AlGeO3 in P-31m, #162, temperature: 300, mass of: Ge, mass: 300.0 | Boltzmann equation in r²SCAN, with Ge's mass set to 300 | share of the lattice thermal conductivity that is tunnelling between modes at 300 K by the Boltzmann equation in r2SCAN, with one element's mass changed: 1.18 % | share of the heat-carrying phonons' scattering that is by four-phonon collisions at 300 K by the Boltzmann equation in r2SCAN, with one element's mass changed: 1.8 % | free path beyond which half of the heat is carried at 300 K by the Boltzmann equation in r2SCAN, with one element's mass changed: 340.4 nm | lattice thermal conductivity along a at 300 K by the Boltzmann equation in r2SCAN, with one element's mass changed: 35.03 W/(m K) | lattice thermal conductivity along b at 300 K by the Boltzmann equation in r2SCAN, with one element's mass changed: 35.03 W/(m K) | lattice thermal conductivity along c at 300 K by the Boltzmann equation in r2SCAN, with one element's mass changed: 27.57 W/(m K)